DFT results

Within PBEsol, ThAlGa3CaN6 (P1, triclinic) is found to have a density of 6.17 g/cc.

In3MgSb3Te (R3m, rhombohedral) was studied in r²SCAN+rVV10, where its density equals 5.17 g/cc, its ΔE vs. competing phases equals 85 meV atom⁻¹ and its cohesive energy (E_coh) equals 2.90 eV/atom.

Within r2SCAN, Ga3CuAs2Se2 (P-4m2, tetragonal) is found to have a density of 5.40 g/cc, a ΔE vs. competing phases of 9 meV atom⁻¹ and a cohesive energy (E_coh) of 3.41 eV/atom.

Within r2SCAN, TiSiO4 (Cmc21) is found to have a density of 3.50 g/cc, a ΔE vs. competing phases of 139 meV atom⁻¹ and a cohesive energy (E_coh) of 6.49 eV/atom.

LiMgAlF6 (lithium magnesium aluminum fluoride) (P-31c, trigonal) was studied in r2SCAN, where its density equals 3.25 g/cc, its ΔE vs. competing phases equals 7 meV atom⁻¹ and its cohesive energy (E_coh) equals 5.07 eV/atom.

Within r²SCAN+rVV10, CaSn4Te5 (calcium tin telluride) (P4/nmm, tetragonal) is found to have a density of 6.01 g/cc, a ΔE vs. competing phases of 9 meV atom⁻¹ and a cohesive energy (E_coh) of 3.46 eV/atom.

Within r²SCAN+U, CaCu2O2 (Pnma) is found to have a density of 4.83 g/cc and a ΔE vs. competing phases of 20 meV atom⁻¹.

Sc2Nb2N (scandium niobium nitride) (P4/nmm, tetragonal) was studied in r2SCAN, where its density equals 5.86 g/cc, its ΔE vs. competing phases equals 87 meV atom⁻¹, its cohesive energy (E_coh) equals 5.94 eV/atom and its density of states at the Fermi energy equals 0.84 per eV per atom.